First-principles data

B$_{2}$NP in R3m, (11-20) face, thickness t = 8.7 Å by optB88-vdW => electron affinity χ 4.74 eV
GeAsSe in Pnna, sheet, 1-layer by LDA => electron affinity χ 4.07 eV
rock-salt MgSe in Fm-3m, (001) surface, 13.6 Å film by HSE06@PBE => electron affinity χ 3.14 eV
wurtzite CdSe, (10-10) face, thickness t = 7.4 Å by PBEsol => electron affinity χ 4.37 eV; vs measured: CdSe (wurtzite, P63mc): electron affinity 4.95 eV (300 K)
ZnAs in Pbca, (001) face, thickness t = 11.5 Å by PBE => electron affinity χ 4.10 eV
InSc$_{2}$N$_{3}$ in Immm, (010) face, thickness t = 9.2 Å by PBE => electron affinity χ 2.87 eV
CdKCl$_{3}$ in Pnma, (010) face, thickness t = 6.1 Å by HSE06 => electron affinity χ 3.20 eV
ordered Sn$_{0.5}$Ge$_{0.5}$Se in Pmc2$_{1}$, sheet, 3L by r²SCAN+rVV10 (remark: doubtful) => electron affinity χ 4.33 eV
Bi$_{2}$SbGaTe$_{6}$ in Cm, sheet, 1-layer by LDA (remark: doubtful) => electron affinity χ 5.07 eV
C, P$_{C}$ in a sheet, 1 of 32 replaced by PBEsol => electron affinity χ 4.30 eV
rhombohedral WS$_{2}$, sheet, 1-layer by LDA => electron affinity χ 4.04 eV
phenacite-type Ge$_{3}$N$_{4}$, (0001) face, thickness t = 4.7 Å by HSE06@PBE => electron affinity χ 5.59 eV
ordered AlP$_{0.5}$As$_{0.5}$ in R3m, (11-20) face, thickness t = 17.7 Å by PW91 => electron affinity χ 4.51 eV
θ-Al$_{2}$O$_{3}$, (100) face, thickness t = 11.6 Å by PBE => electron affinity χ 2.62 eV; vs measured: Al2O3 (amorphous): electron affinity 3 eV
Al$_{2}$GaInP$_{4}$ in R3m, (11-20) face, thickness t = 9.8 Å by PBEsol => electron affinity χ 4.54 eV
rock-salt LuN, (001) face, thickness t = 14.1 Å by TPSS => electron affinity χ 3.08 eV
Bi2Te2S in R-3m, sheet, 1 layer by r2SCAN => electron affinity χ 4.35 eV
low quartz (SiO$_{2}$), (10-10) face, thickness t = 15.9 Å by PBEsol => electron affinity χ 4.98 eV; vs measured: SiO2 (phase not stated): electron affinity 0.9 eV
ordered Sn$_{0.5}$Ge$_{0.5}$O$_{2}$ in P2/c, (001) face, thickness t = 5.1 Å by r2SCAN => electron affinity χ 5.77 eV
BiSbSTe$_{2}$, sheet by LAK => electron affinity χ 3.95 eV
Na$_{4}$OBr$_{2}$ in I4/mmm, (001) face, thickness t = 7.3 Å by LDA => electron affinity χ 2.34 eV
ordered ZnS$_{0.5}$Se$_{0.5}$ in P3m1, (11-20) face, thickness t = 5.9 Å by LDA => electron affinity χ 3.55 eV
WO2 in P63/mmc, sheet, 2 layers by rev-vdW-DF2 => electron affinity χ 5.27 eV
Bi$_{2}$Sb$_{2}$SeTe$_{5}$ in Pm, sheet, 1-layer by r²SCAN+D3(BJ) (remark: doubtful) => electron affinity χ 4.23 eV